First-principles data

At the MVS level, a sheet of Sn2Ge2S3Se5 (Pm) (1 layer) (remark: doubtful) shows an electron affinity of 5.60 eV.